Simulation summary

Crystal & Case & Functional & Remark & log10 of the forward rate constant in s⁻¹ at 200 °C & log10 of the forward rate constant in s⁻¹ at 300 °C & log10 of the forward rate constant in s⁻¹ at 400 °C \\
\hline
reaction Cu(hfac)(vtms)* → Cu(hfac)* + vtms* on Al-terminated θ-CuAl2(001) precovered with 5.5 C2H5 per nm² & 1.83 nm² cell, hfac: hexafluoroacetylacetonate, vtms: vinyltrimethylsilane, SiC5H12 & harmonic transition-state theory on optB88-vdW//rev-vdW-DF2 & the same calculation in rev-vdW-DF2 missed its lab check on clean surfaces' barriers; the surface itself rearranges; it may split as it lands; no saddle was found on the path; may be too fast, as any rise to the separated fragments isn't counted & 1.6 & 4.0 & 5.6 \\